Simulation summary

Formula; System; Theory; Remark; log10 k_−1 (k_−1 in s⁻¹, reverse step, ZPE-corrected) at 125 °C; log10 k_−1 (k_−1 in s⁻¹, reverse step, ZPE-corrected) at 400 °C
a regular Si-Si bond near the interface of SiO2 on Si0.5Ge0.5(001) strained to Si; 1.6 Å into the Si0.5Ge0.5 from interface 1, total charge 0, reaction: Si-Si + NH3 → Si-NH2 + H-Si; r2SCAN+rVV10 + transition-state theory with a kT/h prefactor; "one path at one site in one model; an end point may not be fully relaxed; not checked against measurements"; -7.8; 0.9
O vacancy near the polar 4H-SiC/SiO2 interfaces (model 3); 0.6 Å into the amorphous SiO2 from interface 2, the C face, (000-1), of 4H-SiC against SiO2, total charge +1, reaction: among the atoms of Si-H-C, a step that breaks C-H and Si-H and forms C-Si and O-H; r2SCAN + transition-state theory with a kT/h prefactor; "one path at one site in one model; a more direct path may be much lower; the products have a lower arrangement; not checked against measurements"; 1.7; 6.5